At the r²SCAN level, the 13 O atoms (those within 4 Å of the defect) at an O vacancy (charge 0; the missing O was bonded to 1 In and 2 Ga; nearest metals Ga at 1.7 Å, In at 2.0 Å, Ga at 2.1 Å, Ga at 3.0 Å and Zn at 3.3 Å) in InGaZnO4 (amorphous, quench rate = 270 K/ps) (remark: not checked against measurements; a learned potential made the glass) shows a mean initial-state ΔE_B(O 1s) relative to the same atoms with no defect of -0.17 eV.